DFT results

| formula | case | method | remark | result |
|---|---|---|---|---|
| wurtzite Al₀.₇₅Sc₀.₂₅N doped with 25% Ga on the cation sites | unstressed, disorder represented by a single Al₂₄Sc₁₂Ga₁₂N₄₈ quasirandom cell | r2SCAN+rVV10 | - | longitudinal sound speed along c at open circuit 8.56 km/s |
| bare TiN(100) versus amorphous SiO2 with 4.1 OH per nm² | initial uptake of (2,4-dimethylpentadienyl)(ethylcyclopentadienyl)ruthenium after the inhibitor aniline (100 Pa; a full layer wherever it stays), precursor at 10 Pa | transition-state theory on r2SCAN+rVV10 (no better than guessing on published processes) | this method missed its lab check on sticking probabilities; first steps on ideal surfaces, not a film's selectivity; one patch of a glass that a learned potential made; the slab has a lower form; this approach missed its lab check on selectivity; uptake on SiO2 is rough; uptake on TiN(100) is rough | log10 of the uptake rate on TiN(100) over that on SiO2 (250 °C) -45.9; log10 of the uptake rate on TiN(100) over that on SiO2 (350 °C) -39.5 |